PBEsol ΔSCF on r²SCAN+rVV10 geometries gives a surface Cu atom (bonded to 9 Cu, and to O of the adsorbate; level with the adsorbate-free surface's top heavy atom; one of 3 alike) beside intact adsorbed OCH3 on clean Cu(111) surface (adsorption density 1.14 nm⁻²) a BE(Cu 2p3/2) relative to the Fermi edge with single-line experimental calibration of 932.41 eV and a Cu 2p3/2 relative binding energy (substrate line set to zero) of -0.41 eV.